compound & symmetry & case & theory & share of the positron within 2 Å of the missing Cu [%] \\
\hline
Ru4Cu3O12 & Im-3 & vacancy: Cu & two-component LDA & 46 \\